Calculated properties

* ZrSnSe4, sheet, +2% uniaxial strain in its plane, at right angles to a shortest lattice vector, other dimensions held: DFT-r2SCAN WF 6.10 eV
* rhombohedral GdYO₂ (No. 160): DFT-PBE cell volume per atom 19.0 Å3/atom